Computed values

CuPdNi2Al2 (space group Amm2)
functional: MACE-MPA-0 (machine-learned potential)
lowest optical phonon at the zone centre (negative if imaginary): 108.4 cm⁻¹